r²SCAN predicts that YNbSi (P4/nmm) has a max. atomic moment of 0.22 μB, a magnetization of 0.13 T, an absolute DOS spin polarization at E_F of 31 % and an energy by which FM order is favored over the best competing order of 8 meV per magnetic atom.

r2SCAN+rVV10 predicts that Gd2TeS2 (Immm, #71) has a max. atomic moment of 6.97 μB, a magnetization of 0.00 T and an energy by which FM order is favored over the best competing order of -6 meV per magnetic atom.

r²SCAN gives GaY3PI (P3m1, #156) (remark: the magnetic order is undecided) a max. atomic moment of 0.07 μB, a magnetization of 0.02 T and an absolute DOS spin polarization at E_F of 39 %.